First-principles data

According to r²SCAN, a C vacancy with added 3 H near the interface of SiO2 on the polar faces of 4H-SiC (3.8 Å deep in 4H-SiC, interface 1, Si-face (0001) 4H-SiC/SiO2) (remark: one site in one model; the same calculation in HSE06 missed its lab check) has a +1/0 CTL referenced to the 4H-SiC VBM of 1.58 eV and a 0/-1 CTL referenced to the 4H-SiC VBM of 2.14 eV.